Computed values

We ran LAK on r2SCAN geometries on Nb-doped ZnO (P63mc, 6.25% of Zn sites substituted, 2.6×10²¹ cm⁻³) (neutral dopants in a periodic supercell, undoped r2SCAN lattice parameters, without SOC) (remark: not checked against measurements; the Fermi level is uncertain) and found that its penetration of the Fermi level into the conduction band is 1.658 eV.
When dissolved Ni in TaN [P-6m2] (rich limits set by the pure elements or spontaneous vacancies, ignoring other compounds) is calculated with optB86b-vdW on r2SCAN geometries (remark: the same calculation in r2SCAN missed its lab check; this route is in doubt), the equilibrium E_a for Ta-vacancy-assisted diffusion from the ground-state site, Ta-rich is 6.17 eV and the N-rich equilibrium activation enthalpy of diffusion via V_Ta, with its most stable site as the zero of energy is 3.50 eV.
We ran DFT-HSE06 on the point defect Fe(i) in monoclinic HfO2 (charge +1, spin 3/2, about Ci symmetry, nucleus: Hf with 7 O at 2.03 to 2.26 Å, 4.68 Å from the atom with the most spin, mean of 2 alike) and found that its N↑ − N↓ in the atom's Voronoi cell is 0.002 electrons and its N_d↑ − N_d↓ in the atom's PAW sphere is 0.001 electrons.
When gaseous [InMe2(SH)]2 is calculated with PBE0-D3(BJ), the molecular dipole moment is 0.02 D, the highest occupied molecular orbital (HOMO) energy is -7.22 eV, the calculated E_LUMO − E_HOMO is 6.53 eV, the zero-point energy (ZPE) is 425.7 kJ mol⁻¹, the molar entropy under standard conditions of pressure, 298 K is 572 J/(mol K) and the wavenumber of the strongest IR-active mode in the harmonic approximation is 735 1/cm.
When the isolated Mo adatom on Cu(111) at an A step (square microfacet) is calculated with RPBE (remark: the same calculation in r2SCAN+rVV10 missed its lab check on metal adatoms; the adatom is metastable, as it's lower once it enters or rearranges the surface), the adsorption energy of the adatom attached to the step from the lower terrace, free-atom reference (negative = bound) is -2.756 eV.
When the gas-phase ion-pair formation e⁻ + GeMeI → GeMe⁺ + I⁻ + e⁻ is calculated with ωB97M-V//ωB97X-D3(BJ) (remark: not checked against measurements), the reaction threshold energy from thermochemistry at 0 K is 6.77 eV.
We ran transition-state theory on r2SCAN+rVV10 on the reaction Ru(tmm)(CO)3 → Ru(tmm)(CO)2* + CO (Ru(tmm)(CO)3 = tricarbonyl(trimethylenemethane)ruthenium) at a full inhibitor layer of hexafluoroacetylacetone (enol) (bound by Hhfac + NH2* → C5HO2F6* + NH3; 1.7 per nm²), less one molecule per cell, on amorphous Si3N4 surface with 4.3 NH2 nm⁻² and 4.3 NH nm⁻² (A = 1.16 nm², P = 10 Pa) (remark: not checked against measurements; its edge-sharing tetrahedra may be unusually reactive; one patch of a glass that a learned potential made; the slab has a lower form; with estimated vibrations) and found that its Arrhenius activation energy of the gaseous product's desorption step, 250 °C is 0.16 eV, its log10(ν_des / s⁻¹) of the gaseous product at 250 °C is 14.2 and its log10 of the rate coefficient for desorption of the gaseous product in s⁻¹ at 250 °C is 12.7.
When Al0.67Sc0.33N with 8.33% cation-site Ga doping in the layered-hexagonal (h-BN-type) phase, layers held planar (in-plane cell vectors of the wurtzite phase's (0001) plane scaled by -2% biaxial strain, one special quasi-random Al28Sc16Ga4N48 cell) is calculated with DFT-PBEsol (remark: not checked against measurements), the energy above the wurtzite film is 349.2 meV per formula unit.
We ran r2SCAN-D4//ωB97X-D3(BJ) on MoO2Br2 + BCl3 → MoO2BrCl + BBrCl2 (gas-phase ligand exchange) (remark: not checked against measurements) and found that its Δ_rH(298 K) is 15.6 kJ mol⁻¹.
When SiH2OH* → SiH2* + OH* on hex. MoSi2(10-11) (Si-term.) is calculated with optB88-vdW//rev-vdW-DF2 (remark: not checked against measurements; the surface itself rearranges), the Δ_rE for separately adsorbed species is -0.07 eV.
We ran optB88-vdW//PBE0-D3(BJ) on the gas-phase reaction Al(C2H5)F2 → AlHF2 + C2H4 (remark: the same calculation in ωB97M-V missed its lab check) and found that its Δ_rH(298 K) is 115.6 kJ mol⁻¹.
When the reaction iPr-dad* → CH3CH(CH3)NCHCH* + CH3CH(CH3)N* on Si-terminated NiSi2(111) (iPr-dad: 1,4-diisopropyl-1,4-diazabutadiene) is calculated with optB88-vdW//rev-vdW-DF2 (remark: not checked against measurements), the Δ_rE for separately adsorbed species is 0.35 eV.
We ran binary-encounter-Bethe (BEB) theory on Hartree-Fock orbitals with an ωB97M-V threshold on gaseous SnMe4 (name: tetramethyltin) (remark: not checked against measurements) and found that its peak total electron-impact ionisation cross-section is 16.5 Å² and its electron energy at the peak of the ionisation cross section is 67 eV.
When the complex stacking fault on (1 1 1) with displacement vector 1/6[1 1 -2] in L12 Al3Sc is calculated with RPBE (remark: not checked against measurements), the stacking fault energy is 0.454 J/m².
We ran rev-vdW-DF2 on one Mo atom filling a monovacancy 4.5 Å beneath the Ti(0001) surface (remark: this method missed its lab check on pure metals; magnetic, but relaxed without spin; run without spin, though it may be magnetic) and found that its formation energy of substitutional Mo on the Ti site (referenced to the elemental solids) is 0.42 eV.
When CH3CHC on a ScSi(010) surface terminated by both Sc and Si atoms (indexed with c < a < b) is calculated with rev-vdW-DF2, the q_ads (Bader) is -2.05 e, the work-function difference between the surface with and without the adsorbate, one adsorbate per 1.16 nm² is 0.09 eV and the wavenumber of the stiffest harmonic adsorbate mode is 2986 1/cm.
We ran HSE06 (relaxed in HSE06) on an interstitial H2 molecule in amorphous InGaZnO4 (cooled at 270 K/ps) (mean over sites beside voids, Fermi level at the conduction band minimum, against H2 gas) (remark: a learned potential made the glass; not checked against measurements) and found that its defect formation energy (DFE) for q = 0, H2 in molecular form is 0.16 eV.
We ran r2SCAN on HSE06 geometries on the point defect Ru(i) in Si-I (charge -1, spin 1/2, about D2d symmetry, nucleus: Si with 4 Si at 2.35 to 2.38 Å and 1 Ru at 2.68 Å, 2.68 Å from the atom with the most spin, mean of 2 alike) (remark: the isotropic part lacks core polarization) and found that its ²⁹Si isotropic hf coupling (A_xx + A_yy + A_zz)/3 is -3.57 MHz and its b(²⁹Si) (A∥ = a + 2b) is -0.24 MHz.
When tricarbonyl(trimethylenemethane)ruthenium adsorbed on a full inhibitor layer of (dimethylamino)trimethylsilane (bound by SiMe3(NMe2) + H* → SiC3H9* + C2H7N; 3.0 per nm²) on hydroxylated monoclinic ZrO2(-111), with 4.5 bridging OH per nm² (1.33 nm² cell, gas at 10 Pa) is calculated with transition-state theory on r2SCAN+rVV10 (remark: not checked against measurements; with estimated vibrations), the base-10 logarithm of the equilibrium fractional coverage of the intact adsorbate at 250 °C, without reactions is -10.1.
We ran DFT-HSE06 on the point defect Fe(C) in 4H-SiC (site 2a, first coordination shell 4 × Si, average site–Si distance 1.89 Å) (remark: less sure for a partly filled d or f shell; the host's gap may be too narrow; this method missed its lab check) and found that its (2+/3+) defect level above the top of the valence band is 0.34 eV, its (2+/3+) defect level below the bottom of the conduction band is 2.79 eV, its (1+/2+) defect level above the top of the valence band is 1.14 eV, its (1+/2+) defect level below the bottom of the conduction band is 2.00 eV, its (0/1+) defect level above the top of the valence band is 1.89 eV and its (0/1+) defect level below the bottom of the conduction band is 1.25 eV.
We ran ωB97X-D3(BJ) on gaseous Al(CH2tBu)Cl2 (name: dichloro(neopentyl)aluminium) and found that its q_Hirshfeld(Al) is 0.50 e, its Hirshfeld charge on the neopentyl ligand is -0.07 e and its Hirshfeld charge on each Cl atom is -0.22 e.
We ran LDA on r2SCAN+rVV10 geometries on O in place of N at the 180° domain wall on (11-20) in wurtzite AlN (the armchair inversion boundary, charge +1, one defect per 107 Å² of wall, wall moving held flat) (remark: not checked against measurements) and found that its domain-wall motion barrier without the defect, for the same wall area is 1.946 eV.
When the etch step HF(g) → F (on 3 Rh) + H (on 3 Rh) (HF breaking its H-F bond) on Rh(111) at zero adsorbate coverage (simulation cell with a 0.99 nm² cross-section parallel to the surface) is calculated with rev-vdW-DF2//r2SCAN+rVV10 (remark: not checked against measurements; its electronic state is in doubt; r2SCAN+rVV10's magnetism here may be an artefact), the adsorption energy of the reactant in the initial state, negative when bound is -0.17 eV and the ΔE from the separated reactants to the product is -0.33 eV.
We ran r2SCAN+rVV10 on the band of the symmetric Al-O stretch of O bonded to two Al and Hf (mixed with the Hf-O stretch of O bonded to two Al and Hf; skeletal bend at Al bonded to six O; one mode per cell) at the reacting site after the step O-H* + Hf(OMe)4 → O-Hf(OMe)3* + MeOH on hydroxylated α-Al2O3(0001), with 15.3 bridging OH per nm² (1.4 nm² cell) (remark: the product may have lower forms; less sure, as it couples to atoms that were held) and found that its contribution of the assigned motion to the band is 32 %.